ordered MoS0.5Se1.5 [P3m1] | rev-vdW-DF2 | lowest optical phonon frequency at Γ (imaginary shown as negative) 26.62 cm-1
NaInTiF6 [P312] | PET-OMat-S (machine-learned potential) | lowest optical phonon frequency at Γ (imaginary shown as negative) 51.10 cm-1
CsMg3CdBi3 [Pmm2] | DFT-PBEsol | lowest optical phonon frequency at Γ (imaginary shown as negative) 29.97 cm-1
Sn2Ge3C [Cm] | SevenNet-0 (machine-learned potential) (remark: doubtful: it relaxed to a cell whose proportions differ from the given one's by over 8%) | lowest optical phonon frequency at Γ (imaginary shown as negative) 49.97 cm-1
Zn2SnSe4 [I-42m] | SevenNet-0 (machine-learned potential) | lowest optical phonon frequency at Γ (imaginary shown as negative) 65.55 cm-1
Mn3PtNi4 [I4/mmm] | SevenNet-0 (machine-learned potential) (remark: doubtful: it relaxed to a cell whose proportions differ from the given one's by over 8%) | lowest optical phonon frequency at Γ (imaginary shown as negative) 78.55 cm-1
AsSeCl [P21/m] | DFT (LDA) | lowest optical phonon frequency at Γ (imaginary shown as negative) 70.10 cm-1 | onset energy of strong light absorption (abs. coeff. 10/μm) 1.942 eV | reflectance at 589 nm 40.65 % | real refractive index (589 nm) 4.410 | optical extinction coefficient at a wavelength of 589 nm 0.670 | real refractive index (193 nm) 0.737
Mn2Al3Ga3 [P2/m] | PET-OMat-S (machine-learned potential) | lowest optical phonon frequency at Γ (imaginary shown as negative) 107.9 cm-1
SrCuF6 [R-3m] | SevenNet-0 (machine-learned potential) | lowest optical phonon frequency at Γ (imaginary shown as negative) 43.58 cm-1
Ni2AuZn [P4/mmm] | DFT-PBEsol | lowest optical phonon frequency at Γ (imaginary shown as negative) 120.3 cm-1
La3Ag3Sb4 [I-43d] | PET-OMat-S (machine-learned potential) | lowest optical phonon frequency at Γ (imaginary shown as negative) 57.13 cm-1
HgZn6S7 [R3m] | Stillinger-Weber (force field) | lowest optical phonon frequency at Γ (imaginary shown as negative) 28.82 cm-1